Calculated properties

## α-quartz SiO₂(101̄0) surface with 7.6 vicinal Si-OH groups per nm², etch step (*O)3Si(OH) + H2O(g) → (*O)2Si(OH)2 + *OH (H2O breaking the Si-O back bond, with a neighbouring group of the surface as the proton's relay), simulation box with 1.31 nm² in-plane area
HSE06-D3(BJ)//r2SCAN+rVV10 results
remark: r2SCAN+rVV10 missed its lab check on barriers
activation barrier (from the adsorbed state): 2.66 eV
transition-state energy (relative to the separated reactants): 2.03 eV
reverse barrier: 0.57 eV

## Si(100)(2×1) with two F atoms per dimer (one on each Si), etch step (*Si)2(*SiF)SiF + NF3(g) → (*Si)(*SiF)SiF2 + *Si(NF2) (NF3 breaking the Si-Si back bond), simulation box with 1.18 nm² in-plane area
r2SCAN+rVV10 results
remark: this method missed its lab check on barriers; a lower path may exist; other bonds change too
activation barrier (from the adsorbed state): 0.50 eV
transition-state energy (relative to the separated reactants): 0.22 eV
reverse barrier: 2.12 eV
overall barrier (largest rise from any state to a later one): 0.50 eV

## H-terminated Ge(111), reaction Ga(CH3)3(g) + H* → Ga(CH3)2* + CH4(g) (exchange with a surface group; the two bonds swap partners) at a surface Ge atom, slab model with a 1.25 nm² lateral cell
HSE06-D3(BJ)//r2SCAN+rVV10 results
remark: not checked against measurements
activation barrier (from the adsorbed state): 0.99 eV
transition-state energy (relative to the separated reactants): 0.45 eV
reverse barrier (from the adsorbed products): 1.88 eV
overall barrier (largest rise from any state to a later one, desorption included): 0.99 eV

## β-Si3N4(0001) with 6.0 F and 6.0 NH per nm², etch step (*N)SiF3 + H2O(g) → *NH + SiF3(OH)(g) (H2O breaking the last Si-N back bond; once the site has reacted with 2 HF), 1.50 nm² cell
HSE06-D3(BJ)//r2SCAN+rVV10 with a ωB97M-V cluster correction results
remark: r2SCAN+rVV10 missed its lab check on barriers
activation barrier (from the adsorbed state): 1.58 eV
transition-state energy (relative to the separated reactants): 1.15 eV
reverse barrier (from the adsorbed products): 1.86 eV